a-Al₂O₃ on a-InGaZnO₄, O vacancy (charge +2; 0.4 Å into the amorphous Al2O3 from the interface; nearest its centre are O at 1.3 Å, In at 2.1 Å and Al at 2.2 Å) in a stack by PBEsol on HSE06 geometries (remark: atoms' shifts narrowly missed their lab check; one small model of the interface; includes a wider rearrangement of the stack; atoms move off their sites) → initial-state contribution to the defect-induced O 1s binding-energy shift of an atom 2.6 Å from the defect's center -0.66 eV, initial-state contribution to the defect-induced O 1s binding-energy shift of an atom 2.9 Å from the defect's center 0.62 eV, initial-state contribution to the defect-induced Zn 2p binding-energy shift of an atom 3.0 Å from the defect's center -0.20 eV, initial-state contribution to the defect-induced O 1s binding-energy shift ΔEB of an individual atom 3.0 Å from the defect center (algebraically 3rd highest of 3 distinct shifts at that distance) -1.07 eV, initial-state O 1s BE shift due to the defect for the atom with the 2nd highest of 3 distinct values 3.0 Å from its center 0.00 eV, defect-induced initial-state O 1s binding-energy shift for one atom 3.0 Å from the defect center (highest value among 3 site types at that distance) 0.18 eV
SiO2 on Si0.75Ge0.25(001) strained to Si, O vacancy with added F (charge +1; 1.8 Å into the amorphous SiO2 from the interface; nearest its centre are F at 0.0 Å, Si at 1.7 Å and Si at 2.0 Å) in a stack by PBEsol on HSE06 geometries (remark: atoms' shifts narrowly missed their lab check; one small model of the interface; the alloy is an ordered stand-in) → initial-state contribution to the defect-induced O 1s binding-energy shift of an atom 3.8 Å from the defect's center 0.33 eV, initial-state contribution to the defect-induced O 1s binding-energy shift of an atom 3.9 Å from the defect's center 0.31 eV, defect-induced Si 2p core-level binding energy shift (initial-state approximation, single atom at 4.0 Å from the defect centre, lower-valued of 2 groups there) 0.30 eV, initial-state Si 2p core-electron binding energy shift (ΔCEBE) induced by the defect on one atom lying 4.0 Å from its centre, the higher in value of 2 classes at that radius 0.54 eV